[r2SCAN+rVV10] Zn(0001) on top of NiF₂(110) (remark: this method failed a lab check: work of separation): work of separation = 0.58 J/m²
[r2SCAN+rVV10 with HSE06 band edges] F-43m AgI(110) on P-4m2 InGaSb2(112) [zincblende (110)], fit 2 (remark: not checked against measurements): valence offset (film less substrate) = -1.23 eV, conduction offset (film less substrate) = 0.93 eV